r2SCAN predicts that tetragonal Nb2Tc3Fe (No. 123) has a ΔH_f of -0.18 eV per atom. r2SCAN+rVV10 predicts that hexagonal LiCaP (No. 194) has a ΔH_f of -1.18 eV per atom. r2SCAN predicts that ThRhPd2 (Cmcm) has a ΔH_f of -0.89 eV per atom. r2SCAN+rVV10 predicts that K3BeF5 (I4/mcm) has a ΔH_f of -3.28 eV per atom. r2SCAN predicts that CsCl-type RuSi has a ΔH_f of -0.65 eV per atom. As measured, RuSi (phase not stated) has a formation enthalpy of -67 kJ/mol (298 K). r2SCAN predicts that tetragonal Ca2YCd2 (No. 127) has a ΔH_f of -0.22 eV per atom. r2SCAN gives tetragonal NbO2F (No. 123) a ΔH_f of -2.94 eV per atom. r2SCAN predicts that orthorhombic TaNbSe2Cl2 (No. 31) has a ΔH_f of -1.20 eV per atom. r2SCAN+rVV10 gives BiZnF6 (P4/m) a ΔH_f of -2.25 eV per atom. r2SCAN predicts that TiAl2Ge (I4/mmm) has a ΔH_f of -0.38 eV per atom. r2SCAN gives trigonal ZrBe2P2 (No. 164) a ΔH_f of -0.69 eV per atom. r2SCAN gives SrCa2Au5 (Amm2) a ΔH_f of -0.78 eV per atom.